First-principles data

crystal  space group  case  functional  CBM depth below vacuum [eV]  experiment
CaGaGeH  P3m1  (11-20) surface, 6.2 Å film  r2SCAN  3.73  -
(11-20)-oriented Ga2AlAs2Sb surface  P3m1  8.2 Å thick  r2SCAN  3.98  -
Cd2HgS2Se  P3m1  (11-20) surface, 6.4 Å film  HSE06@PBE  4.23  -
2H-lead diiodide  -  two-dimensional (2D) nanosheet, 3-layer slab  LDA  4.26  -
(10-10)-oriented wurtzite indium(III) arsenide surface  P6_3mc  7.5 Å thick  RPBE  4.04  InAs (phase not stated): electron affinity = 4.9 eV (vacuum-cleaved surface)
(010)-oriented orthorhombic cadmium orthostannate surface  -  5.0 Å thick  LDA  5.08  -
(10-10)-oriented 2H-carborundum surface  P6_3mc  5.3 Å film with H-terminated surfaces  HSE06@PBE  1.24  -
boron nitride  P-6m2  two-dimensional (2D) nanosheet, 3-layer slab  optB88-vdW  1.68  BN (cubic, F-43m): electron affinity = -0.3 eV